formula; symmetry; case; method; remark; result
wurtzite ZnO; P63mc; N migration by the vacancy mechanism, path: the lowest for long-range travel within one plane, on O's site, paired with a vacancy of O, charge +1; hybrid DFT (HSE06); not checked against measurements; diffusion energy barrier 1.59 eV
gaseous RhF6; -; name: rhodium hexafluoride; ωB97X-D3(BJ); -; "zero-point vibrational energy 0.402 eV; lowest harmonic vibrational frequency 178 cm⁻¹; ω_max (harmonic) 747 cm⁻¹"